Calculated properties

Mg2LaAg (space group F-43m) / DFT (LDA) / density of states within about 0.2 eV of the Fermi level 0.577 states/eV per atom / mean Fermi velocity 3.497 10⁵ m/s